With PET-OMat-S (machine-learned potential), we obtain for Sb on the Sn site in L12 LaSn3 in Pm-3m, No. 221 (site fraction 1/24) a ΔE_sub of -0.1 eV.
Calculations on the Fe2P-type Pt2Ge(10-10) surface in P-62m, No. 189 (film thickness 17.8 Å) with GGA-PBE yield an average distance from each atom to its closest neighbor of 2.508 Å, a height difference between the highest and lowest nuclei in the film of 15.98 Å and a shortest interatomic distance of 2.391 Å.
With GGA-PBEsol, we obtain for the (110) surface of BaSrBiCl in P4/mmm (13.2 Å film) a surface energy σ of 0.3 J/m².
With GGA-PBE, we obtain for In3AlGa2N6 in C2/m, No. 12 a V/N of 11 Å³ per atom.
With DFT-LDA, we obtain for the zinc blende InP(110) surface in F-43m, No. 216 (film thickness 8.3 Å) a CBM depth below vacuum of 4.2 eV. In the lab, it shows an electron affinity of 4.38 eV (single crystal, (110) face, photoelectric threshold minus gap).
With DFT-LDA, we obtain for a neutral Li vacancy defect (6-fold site) in Li3N in P6/mmm, No. 191 (simulation box of 32 atoms) (remark: doubtful) a net spin magnetic moment per cell of 0.905 μ_B.
With GGA-PBEsol, we obtain for BaMg4Si3 in P4/mmm a density of states within about 0.4 eV of the Fermi energy of 0.188 states/eV per atom.
With GGA-PBEsol, we obtain for Si on the As site in Al4SbAs3 in P-43m, No. 215 (site fraction 1/12) a lattice parameter a of 5.804 Å, a ⟨dNN⟩ (dopant site, 4-fold coordination) of 2.443 Å and a volume change per atom of 0.008 %.